DFT results

formula & method & shortest bond from adsorbate Al to surface Pt [Å] & longest Al-F bond length within the adsorbate [Å] \\
\hline
AlF3 on Pt(111) & rev-vdW-DF2 & 2.54 & 1.71 \\